When a surface Ir atom (bonded to 9 Ir, and to Cl of the adsorbate; 1.2 Å below the adsorbate-free surface's top heavy atom; one of 3 alike) beside reacted Cl2 (split into 2 × Cl (on Ir)) on Ir(111) with one fcc-bound O atom per four top-layer Ir atoms (2×2 periodicity) (surface coverage 0.98 nm⁻²) is calculated with r2SCAN+rVV10 (remark: other products may be lower), the shortest Ir-Ir bond distance is 2.68 Å, the longest Ir–Ir bond length is 2.75 Å and the surface–adsorbate Ir–Cl bond length is 2.29 Å.